Relaxed structures from a DFT study of W on Mo's site beside an adatom of H in free-standing monolayer 2H-MoTe2

They can include metastable forms and reference structures, such as a clean host or a free molecule. Learned potentials proposed many of the starting structures, and made any amorphous part.

A slab (HMo35Te72W, net moment 1 μB), relaxed in r2SCAN+rVV10:
109
Lattice="21.2375 0 0 -10.6187 18.3922 0 0 0 20" pbc="T T F"
Te -0.001 2.046 7.644
Te 3.562 2.032 7.564
Te 7.089 2.038 7.583
Te 10.621 2.04 7.59
Te 14.159 2.042 7.598
Te 17.706 2.049 7.63
Te -1.776 5.091 7.626
Te 1.768 5.133 7.565
Te 5.309 5.109 7.583
Te 8.852 5.108 7.585
Te 12.392 5.109 7.596
Te 15.929 5.111 7.604
Te -3.541 8.167 7.612
Te -0.008 8.169 7.606
Te 3.538 8.187 7.582
Te 7.079 8.178 7.585
Te 10.62 8.176 7.592
Te 14.159 8.175 7.601
Te -5.312 11.239 7.606
Te -1.775 11.237 7.604
Te 1.765 11.241 7.596
Te 5.308 11.245 7.59
Te 8.85 11.243 7.595
Te 12.389 11.24 7.6
Te -7.088 14.308 7.611
Te -3.545 14.304 7.604
Te -0.004 14.304 7.599
Te 3.54 14.309 7.598
Te 7.079 14.308 7.597
Te 10.621 14.303 7.602
Te -8.864 17.374 7.624
Te -5.319 17.368 7.606
Te -1.772 17.367 7.597
Te 1.771 17.37 7.599
Te 5.314 17.375 7.603
Te 8.855 17.378 7.63
Mo 1.824 3.094 9.332
W -0.002 0.002 9.443
Mo 3.531 0.002 9.403
Mo 7.079 0.003 9.389
Mo 10.617 0 9.389
Mo 14.159 -0.001 9.396
Mo 17.686 -0.001 9.414
Mo 5.319 3.058 9.373
Mo 8.851 3.065 9.382
Mo 12.385 3.063 9.389
Mo 15.913 3.074 9.4
Mo 19.464 3.062 9.447
Mo -0.007 6.122 9.403
Mo 3.537 6.144 9.372
Mo 7.081 6.133 9.375
Mo 10.617 6.131 9.385
Mo 14.157 6.133 9.396
Mo 17.694 6.123 9.411
Mo -1.772 9.197 9.401
Mo 1.772 9.196 9.388
Mo 5.309 9.199 9.381
Mo 8.847 9.195 9.384
Mo 12.387 9.195 9.393
Mo 15.924 9.195 9.4
Mo -3.542 12.261 9.4
Mo -0.003 12.261 9.394
Mo 3.538 12.261 9.388
Mo 7.076 12.262 9.388
Mo 10.619 12.259 9.395
Mo 14.154 12.26 9.4
Mo -5.312 15.326 9.401
Mo -1.772 15.326 9.395
Mo 1.767 15.326 9.392
Mo 5.31 15.33 9.395
Mo 8.849 15.308 9.398
Mo 12.379 15.324 9.41
Te 7.08 2.049 11.179
Te 10.614 2.044 11.182
Te 14.145 2.042 11.191
Te 17.663 2.044 11.205
Te 3.544 2.058 11.174
Te -1.769 5.124 11.216
Te 1.784 5.105 11.171
Te 5.308 5.109 11.161
Te 8.844 5.11 11.175
Te 12.381 5.108 11.183
Te 15.915 5.112 11.201
Te -3.543 8.177 11.197
Te 0.005 8.174 11.19
Te 3.544 8.174 11.178
Te 7.076 8.171 11.175
Te 10.613 8.172 11.181
Te 14.152 8.174 11.192
Te -5.312 11.239 11.194
Te -1.77 11.241 11.194
Te 1.77 11.238 11.184
Te 5.307 11.236 11.181
Te 8.844 11.234 11.182
Te 12.385 11.234 11.191
Te -7.08 14.301 11.197
Te -3.54 14.306 11.194
Te -0.002 14.305 11.189
Te 3.537 14.302 11.185
Te 7.072 14.295 11.19
Te 10.614 14.292 11.2
Te 8.831 17.343 11.202
Te -8.835 17.364 11.215
Te -5.308 17.377 11.19
Te -1.772 17.373 11.185
Te 1.765 17.37 11.186
Te 5.297 17.365 11.201
Te -0.063 2.009 11.315
H 19.991 1.313 12.436

A slab (HMo35Te72W, net moment 1 μB), relaxed in r2SCAN+rVV10:
109
Lattice="21.2375 0 0 -10.6187 18.3922 0 0 0 20" pbc="T T F"
Te 3.548 2.044 8.187
Te 7.084 2.042 8.164
Te 10.618 2.041 8.164
Te 14.154 2.042 8.188
Te 1.773 5.108 8.2
Te 5.31 5.109 8.179
Te 8.85 5.11 8.164
Te 12.391 5.109 8.179
Te 15.927 5.107 8.201
Te -3.54 8.171 8.193
Te 0.001 8.171 8.192
Te 3.541 8.171 8.179
Te 7.081 8.174 8.163
Te 10.619 8.174 8.164
Te 14.159 8.171 8.178
Te -5.31 11.239 8.166
Te -1.769 11.238 8.172
Te 1.771 11.239 8.165
Te 5.312 11.238 8.165
Te 8.85 11.238 8.163
Te 12.388 11.237 8.164
Te -7.079 14.303 8.164
Te -3.54 14.304 8.162
Te 0 14.304 8.162
Te 3.54 14.302 8.164
Te 7.083 14.306 8.178
Te 10.617 14.305 8.179
Te -8.847 17.369 8.191
Te -5.31 17.371 8.173
Te -1.77 17.369 8.162
Te 1.771 17.369 8.172
Te 5.31 17.368 8.191
Te 8.847 17.37 8.2
Te -0.008 2.055 8.292
Te 17.706 2.051 8.287
Te -1.77 5.089 8.289
Mo 7.086 -0.001 9.96
Mo 1.838 3.088 10.016
Mo 5.33 3.059 9.971
Mo 8.851 3.064 9.958
Mo 12.373 3.058 9.97
Mo 15.87 3.082 10.015
Mo 3.546 6.132 9.982
Mo 7.086 6.135 9.961
Mo 10.615 6.134 9.961
Mo 14.154 6.134 9.982
Mo 0.046 6.16 10.016
Mo 17.654 6.161 10.017
Mo -5.314 9.209 9.971
Mo -1.769 9.208 9.98
Mo 1.774 9.21 9.97
Mo 5.317 9.196 9.961
Mo 8.849 9.195 9.958
Mo 12.385 9.197 9.961
Mo -7.079 12.262 9.958
Mo -3.541 12.265 9.96
Mo 0.002 12.265 9.96
Mo 3.54 12.26 9.958
Mo 7.082 12.256 9.961
Mo 10.618 12.253 9.961
Mo -8.838 15.314 9.97
Mo -5.307 15.322 9.96
Mo -1.77 15.326 9.956
Mo 1.768 15.321 9.96
Mo 5.301 15.313 9.97
Mo 8.849 15.322 9.982
Mo 7.067 18.339 10.015
W 10.627 18.338 10.016
Mo -7.065 18.39 9.98
Mo -0.005 18.389 9.96
Mo 3.528 18.386 9.979
Mo 19.462 3.058 10.145
Te 0.143 1.969 11.812
Te 3.6 2.032 11.79
Te 7.097 2.038 11.76
Te 10.605 2.037 11.759
Te 14.102 2.03 11.788
Te 17.551 1.962 11.816
H 19.454 3.049 11.838
Te 1.808 5.128 11.81
Te 5.33 5.111 11.761
Te 8.85 5.109 11.754
Te 12.371 5.11 11.761
Te 15.892 5.126 11.808
Te -1.768 5.263 11.817
Te -3.555 8.222 11.786
Te 0.017 8.222 11.785
Te 3.552 8.187 11.761
Te 7.085 8.176 11.755
Te 10.615 8.176 11.754
Te 14.148 8.187 11.763
Te 5.311 11.238 11.753
Te 8.85 11.233 11.755
Te 12.389 11.238 11.754
Te -5.313 11.253 11.758
Te -1.769 11.259 11.76
Te 1.774 11.253 11.759
Te -7.069 14.294 11.759
Te -3.537 14.306 11.754
Te -0.003 14.306 11.754
Te 3.53 14.293 11.759
Te 7.075 14.288 11.762
Te 10.625 14.287 11.761
Te -8.811 17.33 11.785
Te 5.273 17.329 11.785
Te 8.849 17.333 11.809
Te -5.291 17.36 11.759
Te -1.769 17.365 11.754
Te 1.752 17.358 11.759

A slab (HMo35Te72W, charge +1), relaxed in HSE06:
109
Lattice="21.0747 0 0 -10.5374 18.2512 0 0 0 20" pbc="T T F"
Te 3.513 2.032 8.195
Te 7.027 2.03 8.174
Te 10.538 2.03 8.174
Te 14.052 2.032 8.196
Te 1.756 5.068 8.205
Te 5.269 5.072 8.182
Te 8.783 5.072 8.172
Te 12.297 5.072 8.185
Te 15.81 5.068 8.212
Te -3.515 8.106 8.197
Te 0.004 8.108 8.193
Te 3.516 8.107 8.181
Te 7.028 8.111 8.169
Te 10.538 8.111 8.172
Te 14.049 8.107 8.184
Te -1.756 11.147 8.18
Te 8.783 11.15 8.169
Te 12.293 11.15 8.172
Te -5.271 11.15 8.175
Te 1.76 11.152 8.171
Te 5.273 11.151 8.17
Te -7.027 14.192 8.174
Te -3.514 14.194 8.172
Te 0.002 14.194 8.171
Te 3.516 14.193 8.171
Te 7.031 14.193 8.18
Te 10.536 14.192 8.182
Te -8.778 17.232 8.192
Te -5.272 17.241 8.182
Te -1.756 17.238 8.172
Te 1.761 17.24 8.181
Te 5.272 17.236 8.194
Te 8.776 17.236 8.205
Te -0.009 2.037 8.265
Te 17.568 2.034 8.264
Te -1.757 5.061 8.263
Mo 3.516 0.001 9.98
Mo 7.028 0.002 9.963
Mo 10.536 0.001 9.963
Mo 14.05 -0.001 9.979
Mo 5.28 3.043 9.971
Mo 8.782 3.044 9.962
Mo 12.285 3.042 9.973
Mo 15.782 3.047 10.013
Mo 1.785 3.052 10.009
Mo 0.02 6.101 10.008
Mo 3.517 6.084 9.98
Mo 7.029 6.087 9.962
Mo 10.536 6.086 9.964
Mo 14.048 6.085 9.985
Mo 17.547 6.1 10.014
Mo -5.274 9.131 9.973
Mo -1.755 9.125 9.979
Mo 1.764 9.132 9.969
Mo 5.275 9.125 9.961
Mo 8.782 9.124 9.959
Mo 12.291 9.125 9.964
Mo -3.514 12.167 9.962
Mo 0.004 12.167 9.961
Mo 3.516 12.165 9.958
Mo 7.028 12.162 9.961
Mo 10.537 12.16 9.962
Mo 14.048 12.165 9.961
Mo -5.27 15.206 9.963
Mo -1.756 15.209 9.959
Mo 1.759 15.206 9.961
Mo 5.267 15.199 9.969
Mo 8.782 15.201 9.98
Mo 12.298 15.197 9.972
Mo 7.015 18.227 10.009
W 10.546 18.222 10.01
Mo 19.313 3.046 10.1
Te 5.272 11.151 11.748
Te -3.51 14.196 11.749
Te 0 14.195 11.748
Te -1.755 17.234 11.75
Te 17.432 1.948 11.813
Te 0.12 1.965 11.808
Te 3.558 2.022 11.778
Te 7.038 2.027 11.755
Te 10.526 2.025 11.755
Te 14.005 2.02 11.78
H 19.273 3.057 11.831
Te 1.787 5.087 11.794
Te 5.286 5.074 11.758
Te 8.781 5.071 11.751
Te 12.278 5.073 11.761
Te 15.779 5.085 11.798
Te -1.75 5.218 11.812
Te 3.526 8.122 11.756
Te 7.03 8.114 11.751
Te 10.533 8.114 11.751
Te 14.039 8.123 11.761
Te -3.527 8.153 11.779
Te 0.019 8.153 11.776
Te 8.782 11.147 11.751
Te -5.273 11.164 11.754
Te -1.754 11.166 11.754
Te 1.763 11.163 11.752
Te 12.292 11.151 11.752
Te -7.018 14.184 11.755
Te 3.508 14.184 11.752
Te 7.022 14.177 11.757
Te 10.542 14.176 11.758
Te -8.747 17.198 11.782
Te -5.256 17.231 11.755
Te 1.745 17.229 11.754
Te 5.241 17.199 11.777
Te 8.777 17.2 11.796

A slab (HMo35Te72W, charge +1), relaxed in HSE06:
109
Lattice="21.0747 0 0 -10.5374 18.2512 0 0 0 20" pbc="T T F"
Te 3.512 2.027 8.207
Te 7.024 2.031 8.179
Te 10.537 2.03 8.167
Te 14.052 2.031 8.177
Te 17.565 2.027 8.204
Te -1.758 5.065 8.191
Te 1.761 5.065 8.193
Te 5.272 5.066 8.18
Te 8.782 5.07 8.167
Te 12.293 5.07 8.165
Te 15.805 5.067 8.177
Te -3.513 8.109 8.169
Te 0.002 8.104 8.177
Te 3.516 8.108 8.17
Te 7.028 8.109 8.168
Te 10.538 8.11 8.167
Te 14.048 8.11 8.166
Te -5.271 11.153 8.169
Te -1.757 11.153 8.167
Te 1.759 11.152 8.167
Te 5.273 11.151 8.17
Te 8.786 11.152 8.178
Te 12.291 11.153 8.178
Te -7.03 14.195 8.193
Te -3.518 14.199 8.177
Te 0.001 14.197 8.167
Te 3.519 14.198 8.176
Te 7.032 14.194 8.192
Te 10.538 14.197 8.207
Te -5.271 17.243 8.194
Te -1.757 17.24 8.17
Te 1.757 17.24 8.169
Te 5.272 17.242 8.191
Te 0.001 2.024 8.256
Te -8.783 17.238 8.256
Te 8.784 17.238 8.255
Mo 3.536 0.008 10.01
Mo 7.034 0.003 9.969
Mo 10.538 0.002 9.956
Mo 14.042 0.003 9.966
Mo 17.538 0.009 10.007
Mo 5.275 3.044 9.98
Mo 8.785 3.045 9.959
Mo 12.291 3.045 9.957
Mo 15.801 3.045 9.977
Mo 1.776 3.059 10.009
Mo 19.299 3.059 10.008
Mo -3.518 6.089 9.966
Mo 0.001 6.083 9.976
Mo 3.519 6.089 9.969
Mo 7.03 6.085 9.96
Mo 10.538 6.083 9.955
Mo 14.046 6.085 9.957
Mo -1.758 9.125 9.957
Mo 1.76 9.125 9.958
Mo 5.273 9.123 9.957
Mo 8.783 9.121 9.959
Mo 12.294 9.121 9.958
Mo 15.805 9.124 9.955
Mo -3.513 12.165 9.957
Mo 0.001 12.167 9.954
Mo 3.515 12.165 9.958
Mo 7.025 12.159 9.967
Mo 10.539 12.161 9.979
Mo 14.052 12.159 9.967
Mo -5.268 15.209 9.976
Mo -1.755 15.212 9.958
Mo 1.757 15.212 9.957
Mo 5.269 15.209 9.975
Mo 8.776 15.184 10.008
Mo 12.3 15.184 10.009
W 0.001 -0.001 10.089
Te 10.539 2.03 11.746
Te 8.787 5.072 11.747
Te 12.291 5.072 11.746
Te -3.516 8.122 11.749
Te 7.028 8.11 11.748
Te 10.539 8.106 11.746
Te 14.049 8.11 11.746
Te -5.261 11.144 11.749
Te 5.263 11.144 11.749
Te -1.753 11.154 11.744
Te 1.756 11.154 11.744
Te 0.001 14.193 11.744
Te -1.743 17.236 11.75
Te 1.746 17.236 11.749
Te 3.543 2.045 11.794
Te 7.043 2.032 11.758
Te 14.034 2.033 11.755
Te 17.531 2.046 11.792
Te -0.001 2.179 11.809
Te -1.773 5.111 11.774
Te 1.774 5.111 11.776
Te 5.283 5.082 11.757
Te 15.794 5.082 11.754
Te 0.001 8.124 11.75
Te 3.519 8.122 11.75
Te 8.778 11.136 11.756
Te 12.299 11.136 11.756
Te -6.997 14.159 11.775
Te -3.5 14.189 11.751
Te 3.502 14.189 11.75
Te 6.998 14.159 11.774
Te 10.538 14.16 11.792
Te -8.649 17.16 11.812
Te -5.224 17.232 11.775
Te 5.225 17.232 11.773
Te 8.649 17.162 11.809
H -10.533 18.249 11.835

A slab (HMo35Te72W, net moment 1 μB), relaxed in HSE06:
109
Lattice="21.0747 0 0 -10.5374 18.2512 0 0 0 20" pbc="T T F"
Te 10.571 14.162 8.139
Te -0.021 2.024 8.203
Te 3.499 2.022 8.185
Te 7.026 2.027 8.166
Te 10.549 2.028 8.185
Te 14.066 2.032 8.219
Te 17.553 2.09 8.219
Te -1.751 5.082 8.193
Te 1.756 5.06 8.168
Te 5.269 5.062 8.162
Te 8.784 5.063 8.167
Te 12.297 5.065 8.178
Te 15.8 5.094 8.187
Te -3.508 8.118 8.166
Te 0.004 8.116 8.157
Te 3.514 8.101 8.157
Te 7.029 8.104 8.157
Te 10.543 8.102 8.162
Te 14.055 8.117 8.162
Te 1.756 11.149 8.154
Te 5.271 11.145 8.169
Te 8.796 11.144 8.17
Te 12.31 11.141 8.156
Te -5.261 11.157 8.158
Te -1.753 11.158 8.159
Te -7.024 14.198 8.179
Te -3.509 14.2 8.16
Te 0.007 14.202 8.174
Te 3.501 14.183 8.16
Te 7.022 14.175 8.187
Te -8.799 17.23 8.183
Te -5.273 17.24 8.167
Te -1.753 17.243 8.171
Te 1.772 17.245 8.191
Te 5.298 17.24 8.288
Te 8.707 17.22 8.317
Mo 3.513 6.075 9.95
Mo 7.024 6.08 9.949
Mo -1.75 9.132 9.948
Mo 1.759 9.125 9.943
Mo 5.269 9.11 9.945
Mo 8.787 9.11 9.947
Mo 12.301 9.122 9.949
Mo -3.508 12.172 9.947
Mo 0.003 12.162 9.947
W 0.026 0.006 10.004
Mo 7.021 0.002 9.955
Mo 14.025 0.006 10.011
Mo 1.744 3.049 9.974
Mo 5.272 3.04 9.955
Mo 8.779 3.038 9.958
Mo -1.756 3.078 10.006
Mo 12.297 3.051 9.981
Mo 15.803 3.103 10.01
Mo -3.513 6.111 9.97
Mo 0.019 6.104 9.958
Mo 10.538 6.08 9.955
Mo 14.041 6.108 9.964
Mo -5.262 9.134 9.951
Mo 7.034 12.14 9.959
Mo 10.575 12.149 9.955
Mo -7.016 12.155 9.95
Mo 3.496 12.16 9.951
Mo 5.233 15.118 9.988
Mo 8.851 15.058 9.986
Mo -5.256 15.214 9.954
Mo -1.759 15.211 9.953
Mo 1.764 15.205 9.968
Mo 12.283 15.193 9.968
Mo -7.025 18.235 9.965
Mo -0.002 18.247 9.968
Mo 17.516 0.17 10.108
Te 3.517 2.024 11.742
Te 7.023 2.027 11.745
Te 5.271 5.068 11.738
Te 8.777 5.07 11.74
Te -3.506 8.142 11.747
Te 0.011 8.132 11.74
Te 3.514 8.106 11.732
Te 7.026 8.106 11.735
Te 10.54 8.109 11.737
Te 14.051 8.135 11.745
Te 1.751 11.141 11.738
Te 5.265 11.133 11.731
Te 8.799 11.132 11.734
Te 12.314 11.135 11.745
Te -5.258 11.159 11.74
Te -1.753 11.159 11.735
Te -7.011 14.187 11.735
Te -3.509 14.194 11.742
Te -0.007 14.188 11.738
Te 8.813 17.139 11.739
Te -5.263 17.234 11.747
Te -1.766 17.235 11.745
H 17.46 0.265 11.829
Te 0.011 2.04 11.788
Te 10.528 2.029 11.753
Te 14.038 2.049 11.785
Te -1.729 5.14 11.762
Te 1.767 5.08 11.751
Te 12.285 5.086 11.755
Te 15.784 5.152 11.775
Te 3.476 14.145 11.778
Te 7.021 14.137 11.77
Te 10.592 14.131 11.799
Te 5.179 17.138 11.775
Te -8.758 17.215 11.774
Te 1.726 17.225 11.774
Te 17.561 2.291 11.861

A slab (HMo35Te72W, charge -1), relaxed in r2SCAN+rVV10:
109
Lattice="21.2375 0 0 -10.6187 18.3922 0 0 0 20" pbc="T T F"
Te 3.551 2.035 7.617
Te 7.085 2.038 7.639
Te 10.622 2.04 7.646
Te 14.161 2.038 7.645
Te 1.766 5.123 7.617
Te 5.307 5.108 7.634
Te 8.852 5.107 7.641
Te 12.395 5.106 7.649
Te 15.936 5.108 7.647
Te -0.005 8.175 7.65
Te 3.537 8.183 7.638
Te 7.079 8.178 7.641
Te 10.623 8.176 7.646
Te 1.768 11.245 7.649
Te 5.308 11.246 7.646
Te 8.85 11.246 7.648
Te 7.078 14.312 7.645
Te 10.621 14.31 7.647
Te -1.768 17.367 7.65
Te -0.011 2.042 7.654
Te 17.71 2.043 7.667
Te -1.768 5.099 7.665
Te -3.533 8.171 7.658
Te 14.165 8.176 7.651
Te -5.306 11.242 7.656
Te -1.77 11.243 7.655
Te 12.393 11.243 7.651
Te -7.081 14.312 7.658
Te -3.539 14.306 7.656
Te 0 14.306 7.653
Te 3.542 14.311 7.654
Te -8.856 17.377 7.666
Te -5.313 17.368 7.651
Te 1.775 17.37 7.653
Te 5.316 17.376 7.657
Te 8.854 17.384 7.673
Mo 3.546 0.008 9.441
Mo 7.081 -0.001 9.44
Mo 10.619 -0.001 9.443
Mo 14.16 0 9.448
Mo 1.789 3.075 9.373
Mo 5.311 3.059 9.423
Mo 8.85 3.063 9.436
Mo 12.391 3.06 9.44
Mo 15.92 3.065 9.433
Mo 0.009 6.133 9.44
Mo 3.535 6.136 9.422
Mo 7.08 6.131 9.429
Mo 10.62 6.13 9.437
Mo 14.164 6.131 9.441
Mo -5.306 9.197 9.448
Mo -1.767 9.202 9.449
Mo 1.77 9.2 9.438
Mo 5.308 9.199 9.435
Mo 8.849 9.197 9.436
Mo 12.391 9.197 9.442
Mo -7.077 12.264 9.448
Mo 0 12.265 9.447
Mo 3.539 12.264 9.442
Mo 7.076 12.267 9.44
Mo 10.622 12.265 9.442
Mo -5.305 15.328 9.449
Mo -1.768 15.327 9.448
Mo 1.768 15.327 9.447
Mo 5.312 15.329 9.448
Mo 8.847 15.316 9.436
W -0.007 0.024 9.48
Mo 17.694 0.004 9.468
Mo 19.475 3.044 9.479
Mo 17.696 6.129 9.451
Mo -3.537 12.264 9.45
Mo 12.385 15.323 9.451
Te 7.072 2.047 11.228
Te 10.618 2.045 11.233
Te 14.163 2.045 11.239
Te 3.515 2.06 11.217
Te -1.761 5.115 11.241
Te 1.773 5.081 11.215
Te 5.302 5.106 11.213
Te 8.845 5.109 11.227
Te 12.39 5.107 11.229
Te 15.929 5.099 11.239
Te -3.536 8.174 11.242
Te 0.007 8.171 11.236
Te 3.538 8.167 11.226
Te 7.077 8.171 11.227
Te 10.617 8.173 11.231
Te 14.16 8.172 11.237
Te -5.308 11.24 11.241
Te -1.767 11.243 11.244
Te 1.772 11.238 11.236
Te 5.31 11.239 11.232
Te 8.848 11.241 11.23
Te 12.388 11.24 11.237
Te -7.079 14.308 11.242
Te -3.537 14.308 11.244
Te 0 14.306 11.243
Te 3.541 14.305 11.238
Te 7.083 14.308 11.24
Te 10.612 14.307 11.242
Te -8.837 17.374 11.243
Te -5.31 17.38 11.237
Te -1.771 17.374 11.237
Te 1.769 17.372 11.239
Te 5.304 17.368 11.25
Te 17.705 2.036 11.271
Te 8.844 17.379 11.265
Te -0.069 2.008 11.355
H 19.722 1.203 12.383

A slab (HMo35Te72W, charge -1), relaxed in r2SCAN+rVV10:
109
Lattice="21.2375 0 0 -10.6187 18.3922 0 0 0 20" pbc="T T F"
Te 3.539 2.041 7.641
Te 7.077 2.04 7.641
Te 10.613 2.037 7.631
Te 14.146 2.032 7.607
Te 17.709 2.039 7.648
Te 1.764 5.107 7.645
Te 5.305 5.107 7.645
Te 8.848 5.107 7.635
Te 12.393 5.108 7.626
Te 15.934 5.128 7.608
Te -3.533 8.176 7.644
Te 3.535 8.176 7.647
Te 7.077 8.177 7.641
Te 10.621 8.179 7.635
Te 14.163 8.185 7.631
Te -5.306 11.246 7.645
Te 5.308 11.246 7.648
Te 8.85 11.247 7.645
Te 12.392 11.245 7.641
Te -7.081 14.311 7.649
Te -3.54 14.307 7.649
Te 7.08 14.314 7.645
Te 10.623 14.31 7.642
Te -5.314 17.371 7.649
Te -1.772 17.367 7.644
Te 1.773 17.367 7.644
Te -0.014 2.046 7.672
Te -1.771 5.097 7.663
Te -0.005 8.17 7.655
Te -1.769 11.243 7.651
Te 1.768 11.243 7.652
Te -0.001 14.305 7.651
Te 3.543 14.315 7.655
Te -8.853 17.375 7.655
Te 5.321 17.381 7.664
Te 8.842 17.384 7.672
Mo 3.541 0.004 9.445
Mo 7.079 0 9.438
Mo 10.617 -0.002 9.433
Mo 14.151 0.008 9.435
Mo 1.785 3.067 9.435
Mo 5.31 3.061 9.436
Mo 8.85 3.064 9.429
Mo 12.388 3.058 9.414
Mo 15.909 3.077 9.356
Mo 0.003 6.127 9.448
Mo 3.536 6.131 9.438
Mo 7.081 6.131 9.431
Mo 10.62 6.131 9.422
Mo 14.165 6.137 9.414
Mo 17.691 6.136 9.435
Mo -5.308 9.201 9.433
Mo -1.773 9.203 9.444
Mo 1.769 9.198 9.444
Mo 5.309 9.198 9.438
Mo 8.851 9.197 9.432
Mo 12.392 9.198 9.43
Mo -7.077 12.264 9.438
Mo -3.539 12.266 9.443
Mo -0.002 12.264 9.446
Mo 3.539 12.265 9.444
Mo 7.079 12.267 9.438
Mo 10.625 12.265 9.437
Mo -8.849 15.326 9.445
Mo -5.308 15.328 9.443
Mo -1.772 15.327 9.443
Mo 1.765 15.328 9.444
Mo 5.316 15.328 9.448
Mo 8.857 15.316 9.435
W 0.005 -0.001 9.466
Mo 17.71 0.029 9.482
Mo 19.45 3.045 9.482
Te 3.542 2.046 11.239
Te 7.084 2.046 11.228
Te 10.629 2.047 11.22
Te 14.186 2.063 11.206
Te -1.78 5.118 11.239
Te 1.772 5.102 11.238
Te 5.312 5.109 11.225
Te 8.856 5.109 11.221
Te 12.399 5.105 11.204
Te 15.927 5.077 11.205
Te -3.547 8.172 11.231
Te -0.003 8.175 11.237
Te 3.541 8.173 11.232
Te 7.083 8.173 11.227
Te 10.623 8.17 11.221
Te 14.162 8.165 11.221
Te -5.311 11.238 11.231
Te -1.772 11.243 11.24
Te 1.77 11.242 11.237
Te 5.312 11.242 11.232
Te 8.852 11.24 11.226
Te 12.391 11.237 11.229
Te -7.079 14.304 11.235
Te -3.54 14.307 11.238
Te -0.003 14.308 11.24
Te 3.54 14.31 11.237
Te 7.088 14.309 11.238
Te 10.62 14.304 11.239
Te -8.839 17.367 11.248
Te -5.307 17.373 11.235
Te -1.768 17.375 11.231
Te 1.77 17.38 11.231
Te 5.298 17.378 11.239
Te 0.002 2.041 11.262
Te 8.854 17.374 11.263
Te 17.769 2.005 11.367
H 19.167 1.196 12.393

A slab (HMo35Te72W, charge -1), relaxed in r2SCAN+rVV10:
109
Lattice="21.2375 0 0 -10.6187 18.3922 0 0 0 20" pbc="T T F"
Te 3.536 2.044 7.643
Te 7.075 2.042 7.645
Te 10.618 2.042 7.638
Te 14.163 2.043 7.631
Te 17.701 2.058 7.615
Te -1.765 5.108 7.647
Te 5.306 5.112 7.648
Te 8.848 5.112 7.643
Te 12.391 5.113 7.639
Te 15.932 5.117 7.636
Te -3.536 8.178 7.647
Te 7.077 8.18 7.648
Te 10.62 8.182 7.646
Te 14.162 8.18 7.643
Te -1.769 11.24 7.65
Te 8.847 11.248 7.644
Te 12.393 11.246 7.643
Te -0.001 14.302 7.647
Te 3.543 14.302 7.647
Te -5.313 17.367 7.642
Te -1.772 17.367 7.643
Te 1.766 17.365 7.636
Te 5.301 17.361 7.614
Te 0 2.035 7.662
Te 1.766 5.105 7.654
Te 0.001 8.176 7.652
Te 3.538 8.177 7.653
Te -5.31 11.245 7.651
Te 1.769 11.24 7.653
Te 5.311 11.249 7.655
Te -7.086 14.309 7.654
Te -3.544 14.304 7.651
Te 7.089 14.313 7.664
Te 10.615 14.317 7.665
Te -8.862 17.369 7.671
Te 8.858 17.363 7.651
Mo 3.551 0.005 9.433
Mo 10.619 -0.002 9.432
Mo 17.681 0.011 9.371
Mo 1.777 3.065 9.448
Mo 5.307 3.067 9.438
Mo 8.851 3.066 9.433
Mo 12.39 3.066 9.426
Mo 15.934 3.071 9.42
Mo 19.46 3.068 9.438
Mo -3.538 6.133 9.437
Mo -0.002 6.135 9.445
Mo 3.538 6.132 9.444
Mo 7.079 6.133 9.439
Mo 10.62 6.133 9.434
Mo 14.162 6.134 9.433
Mo -5.307 9.198 9.44
Mo -1.769 9.199 9.445
Mo 1.768 9.198 9.447
Mo 5.308 9.199 9.445
Mo 8.848 9.203 9.439
Mo 12.395 9.201 9.437
Mo -7.078 12.264 9.446
Mo -3.537 12.261 9.444
Mo -0.002 12.261 9.445
Mo 3.534 12.262 9.446
Mo 7.084 12.262 9.449
Mo 10.624 12.255 9.431
Mo -5.311 15.329 9.445
Mo -1.77 15.326 9.44
Mo 1.768 15.325 9.436
Mo 5.303 15.335 9.438
Mo -3.541 18.387 9.437
Mo 3.54 18.387 9.42
Mo 8.866 15.346 9.478
Mo 12.389 15.322 9.467
W 10.603 18.376 9.478
Te 3.543 2.038 11.239
Te 7.081 2.043 11.226
Te 10.624 2.044 11.224
Te 14.167 2.04 11.211
Te 17.697 2.015 11.214
Te -0.006 2.054 11.24
Te -1.776 5.104 11.234
Te 1.769 5.109 11.238
Te 5.311 5.109 11.233
Te 8.853 5.109 11.228
Te 12.392 5.106 11.224
Te 15.931 5.101 11.225
Te -3.54 8.172 11.233
Te -0.002 8.176 11.241
Te 3.54 8.175 11.238
Te 7.082 8.178 11.233
Te 10.622 8.177 11.227
Te 14.159 8.174 11.231
Te -5.309 11.239 11.236
Te -1.769 11.24 11.24
Te 1.767 11.242 11.241
Te 5.31 11.244 11.239
Te 8.858 11.246 11.238
Te 12.387 11.244 11.237
Te -7.072 14.302 11.248
Te -3.539 14.307 11.235
Te 0.001 14.309 11.233
Te 3.54 14.314 11.234
Te 7.071 14.311 11.238
Te -5.312 17.373 11.237
Te -1.768 17.373 11.23
Te 1.779 17.374 11.223
Te 5.334 17.388 11.214
Te 10.624 14.316 11.27
Te -8.853 17.364 11.263
Te 8.917 17.33 11.355
H 10.334 16.481 12.386
